Computed values

magnesium monoxide (MgO) (Fm3̄m), complex of a B atom occupying a Mg lattice site and a Li atom occupying a Mg lattice site (BMg–LiMg), charge -1, spin 1/2, about Cs symmetry, nucleus: Mg with 6 O at 2.04 to 2.14 Å and 1 B at 2.51 Å, 2.51 Å from the atom with the most spin, mean of 2 alike by DD-PBE0 on HSE06 geometries => ²⁵Mg quadrupolar coupling constant CQ -1.69 MHz, net unpaired spin inside the atomic Voronoi polyhedron 0.005 electrons